First-principles data

Within PET-MAD-S 1.6 (machine-learned potential), NaP₂RbZn₂ in P4mm is found to have a lowest optical-branch frequency at the BZ center (negative for an imaginary mode) of 81.95 cm-1.